At the r2SCAN meta-GGA level, ZnNi2Sc2 (C2/c, monoclinic) shows an imaginary dielectric function ε_2 (interband only) at 0.5 eV of 86, an imaginary dielectric function ε_2 (interband only) at 0.75 eV of 51, an imaginary dielectric function ε_2 (interband only) at 1 eV of 38, an imaginary dielectric function ε_2 (interband only) at 1.25 eV of 29, an imaginary dielectric function ε_2 (interband only) at 1.5 eV of 25 and an imaginary dielectric function ε_2 (interband only) at 2 eV of 18. At the r2SCAN meta-GGA level, hafnium monosilicide (Cmcm, orthorhombic) shows a Re(ε) at 633 nm of 1.4 and an imaginary part of the relative permittivity at 633 nm of 18. At the r2SCAN meta-GGA level, CeCuPb (P63/mmc) shows a heat of formation of -0.45 eV per atom. According to r2SCAN meta-GGA, CoAl3 (Cmcm) has an elastic shear modulus of 85.4 GPa, a modulus of elasticity of 209 GPa, a ν of 0.22, a mass density of 4.26 g cm⁻³, a modulus of hydrostatic compression of 123 GPa and an A_U of 0.46. At the r2SCAN+U level, Fr2V3O8 (P4bm) shows a valence band effective density of states N_v at 300 K of 4e+20 per cm³, a VB1–VB2 splitting in the spin channel of the VBM of 0.00 eV and an energy separation between the spin-up and spin-down valence-band maxima of 1.93 eV. According to r2SCAN with spin–orbit coupling, MgSrSi2P4 (I-4, tetragonal) has a magnitude of the valence-band spin splitting of 0.00 meV and a spin-orbit-induced spin splitting in the conduction band of 0.00 meV. According to r2SCAN meta-GGA, Rh4Ca3P4 (Immm, orthorhombic) has a mean Bader effective charge Q_B of Ca of 1.41 e, a mean Bader effective charge Q_B of Rh of -0.50 e and a mean Bader effective charge Q_B of P of -0.56 e. At the r2SCAN meta-GGA level, tungsten diphosphide (Cmc21, orthorhombic) shows a (ρλ)_max (worst transport axis) of 74.2 ×10⁻¹⁶ Ω m². At the r2SCAN meta-GGA level, PtHf4Ge (P4/mcc, tetragonal) shows a Ge 4p orbital occupancy per atom of 3.1 and an occupied Ge 4p band center relative to the Fermi level of -3.25 eV. According to r2SCAN+rVV10, BaB2Se4 (Cc, monoclinic) has a stiffness coefficient c46 of -3.4 GPa. At the r2SCAN meta-GGA level, SnMoNb14 (P4/mmm, tetragonal) shows a Nb 4d orbital occupancy per atom of 4.2, an occupied Nb 4d band center relative to the Fermi level of -1.76 eV, a Mo 4d orbital occupancy per atom of 5.2, an occupied Mo 4d band center relative to the Fermi level of -2.00 eV, a Sn 5s orbital occupancy per atom of 1.2 and an occupied Sn 5s band center relative to the Fermi level of -8.56 eV. At the HSE06 hybrid DFT level, AgCuIn2S4 (I-42m) shows a calculated minimum direct energy gap of 1.08 eV, a calculated band gap including spin-orbit coupling of 1.07 eV and a calculated direct band gap with SOC of 1.07 eV.